Calculated properties

CdSiSb2 [I-42d] was studied in HSE06, where its volume per atom equals 30.2 Å³/atom.
Within AMSET without the carriers' screening of phonons (r2SCAN's bands fitted to HSE06's, with spin-orbit coupling), AgBi5S8 [C2/m] (temperature: 600, bands: hse06, carriers: holes, doping: 19) is found to have an AMSET-predicted Seebeck coefficient α at nh = 10¹⁹ cm⁻³ and T = 600 K of 323 μV/K, a maximum p-type power factor at 600 K from AMSET of 5.2 μW/(cm K²), an AMSET best-axis power factor S²σ at optimal hole doping at 600 K of 6.8 μW/(cm K²), a p-type power factor anisotropy at 600 K (AMSET, best-axis peak over worst-axis value at the same doping) of 1.9 and a ZT_max (p-type, T = 600 K, κph assumed) of 0.23.